Computed values

Q: What does PET-OMAD-S (machine-learned potential) give for the W_{Nb} defect in Nb1 Ru3 Si2 (#123) (sublattice concentration 1/4)?
A: The substitutional energy is 0.48 eV.

Task: estimate the r²SCAN+SOC result for the Sb_{Al} defect in Al (#139) (sublattice concentration 1/36).
Answer: substitutional energy 1.28 eV